compound & case & theory & remark & result \\
\hline
Be-doped GaSb (F-43m, 6.25% of Ga sites substituted, 1.1×10²¹ cm⁻³) & ordered doping with neutral centers, lattice parameters constrained to undoped r2SCAN+rVV10 values, excluding spin-orbit coupling & LAK on r2SCAN geometries & not checked against measurements & depth of EF below the valence-band edge for rigid undoped-host bands with the same hole count 0.388 eV; N(EF) of the undoped host with rigid bands at the same hole concentration 4.7e+21 per eV per cm³ \\
second transition state in the aqueous oxidation of the Si-H bond of SiF3-H by H2O2 with HF & 3 further explicit waters, etchant at 1 mol/L, its parts already together, multistep oxidation; at this point: H-O forms, Si-H breaks and O-O breaks & B3LYP-D4/C-PCM & - & internuclear distance of the scissile Si–H bond to the leaving group 1.551 Å; imaginary frequency (absolute value) 595 cm-1 \\